Calculated properties

We ran DFT (PBEsol) on (Zn, Hf)-codoped w-AlN with Zn on 4.17% and Hf on 4.17% of cation sites (stress-free, one quasi-random Al44Zn2Hf2N48 cell) (remark: not checked against measurements) and found that its lattice constant a is 3.139 Å and its lattice constant c is 5.004 Å.